* MoTe5O18 (Pc), (010) surface: r2SCAN+rVV10 semilocal electron affinity 7.98 eV, semilocal ionisation energy 10.07 eV
* SrSnTe2 (Pmn21), neutral Sr vacancy, Sr-rich: DFT-r2SCAN formation energy 4.90 eV